Calculated properties

1. Co3NiSi2 in P21/m, (010) surface, 5.5 Å film: r2SCAN+rVV10 DOS near EF (about ±0.2 eV) 1.170 states/eV per atom
2. ordered GeS0.5Se0.5 in Pmc2_1: rVV10 atomic volume 24 A^3/atom
3. SnSi2CGe2 in P3m1, (11-20) surface, 5.7 Å slab: r2SCAN (remark: doubtful: the cell's symmetry or starting geometry may have kept it from a lower structure) calculated band-gap energy 0.0 eV
4. ZrNi4As2 in P42/mnm, (001) surface, 9.3 Å film: PBEsol average distance from each atom to its closest neighbor 2.371 angstrom, extent of the slab's atomic coordinates along the surface normal 7.751 angstrom, closest atom–atom distance 2.270 angstrom